First-principles data

r²SCAN with independent particles and r²SCANh's gap gives N4 O8 Ta4 Ti1 Zr1 in No. 2 (gap: own, wavelength: 589, thickness: 500) a polarization anisotropy of the absorption onset of 0.07 eV, an α(589 nm) of 0.00 per μm, a maximum theoretical power conversion efficiency (PCE) of a solar absorber layer 500 nm thick of 0.8 %, an ε∞ (IPA) of 6.59 and an Abbe's number of 17.7.